Simulation summary

Experiment gives Mn3Ge (D0_22, I4/mmm) a saturation moment per atom of 0.23 μB (298 K, composition Mn3.4Ge). hexagonal Mn<sub>3</sub>Ge (P6<sub>3</sub>/mmc) was studied in DFT (PBEsol), where its net magnetization equals 1.15 Bohr magnetons per atom.

tetragonal LiLaW<sub>2</sub>O<sub>8</sub> (I-4) was studied in DFT (PBEsol), where its calculated VBM–CBM gap equals 4.08 eV.

tetragonal TeSe<sub>2</sub> (P4<sub>3</sub>2<sub>1</sub>2) was studied in PET-MAD-S 1.6 (machine-learned potential), where its V/N equals 31.1 A^3/atom.

Within DFT (PBEsol), YPt5 (P6/mmm) is found to have a formation enthalpy of -0.67 eV per atom.

tetragonal Ti<sub>2</sub>CO<sub>2</sub> (I-4m2) (uniaxially strained by +3% along [100]) was studied in PET-MAD-S 1.6 (machine-learned potential), where its lowest optical-branch frequency at the BZ center (negative for an imaginary mode) equals 161.4 cm⁻¹.

Measurements on PbTiO3 (P4mm) find an electronic permittivity of 6.25. Measurements on PbTiO3 (tetragonal, P4mm) find a refractive index of 2.75 (at 589 nm). cubic PbTiO<sub>3</sub> (Pm-3m) (Pm-3m starting model) was studied in DFT (PBE), where its lowest optical-branch frequency at the BZ center (negative for an imaginary mode) equals -183.6 cm⁻¹, its average ε<sub>∞</sub> equals 8.545, its isotropically averaged refractive index n(λ → ∞) equals 2.923 and its linear birefringence (e-ray index minus o-ray index) equals 0.000.

YSeH (P-6m2) (+1.2% uniaxial strain along [11-20]) was studied in DFT-LDA, where its energy difference ΔE with respect to the unstrained lattice equals 1.149 meV per atom and its stress along the uniaxial loading direction (positive for tension) equals 2.014 GPa.

Within WC, tetragonal K<sub>2</sub>TaNbO<sub>6</sub> (P4/mmm) (applied [110]–[001] shear of +4.5%) (remark: doubtful) is found to have a hole effective mass (harmonic mean over directions) of 1.494 mₑ.

tetragonal RhPd (P4/mmm) (uniaxially strained by -3.6% along [110]) was studied in DFT (PBEsol), where its lattice parameter a equals 2.680 Å, its c equals 3.873 Å, its calculated density equals 12.51 g/cm³, its average nearest-neighbor distance equals 2.678 Å, its shortest Rh nearest-neighbour distance equals 2.678 Å and its maximum first-shell bond length around rhodium equals 2.740 Å.

Within DFT-LDA, SnMgSiGeN4 (Cm) (+2% biaxial strain in the (001) plane) (remark: doubtful) is found to have a hole effective mass (harmonic mean over directions) of 0.647 mₑ.

tetragonal Ba<sub>2</sub>IrO<sub>4</sub> (I4/mmm) (uniaxially strained by +3% along [100]) was studied in r2SCAN meta-GGA, where its density of states within about 0.2 eV of the Fermi energy equals 0.514 states/eV per atom, its energy difference ΔE with respect to the unstrained lattice equals 6.092 meV per atom and its stress along the uniaxial loading direction (positive for tension) equals 4.437 GPa.

WP (P-6m2) (+1.5% biaxial strain in the (0001) plane) was studied in PET-OMat-S (machine-learned potential), where its lowest optical-branch frequency at the BZ center (negative for an imaginary mode) equals 343.4 cm⁻¹.

GeSiO4 (Cmmm) was studied in MACE-MPA-0 (machine-learned potential) (remark: without LO-TO splitting), where its highest-frequency Γ mode without LO–TO splitting equals 859 cm⁻¹.

orthorhombic TiNbSi<sub>4</sub> (F222) was studied in DFT (PBEsol), where its density of states within about 0.2 eV of the Fermi energy equals 0.262 states/eV per atom.

Within HSE06 hybrid DFT, a freestanding sheet of FeBr<sub>2</sub> (in-plane strain: +2%, biaxial) is found to have a net magnetization of 1.33 Bohr magnetons per atom.

hexagonal BiTeCl (P6<sub>3</sub>mc) (uniaxially strained by +1.5% along [0001]) was studied in DFT-LDA, where its lowest optical-branch frequency at the BZ center (negative for an imaginary mode) equals 20.69 cm⁻¹.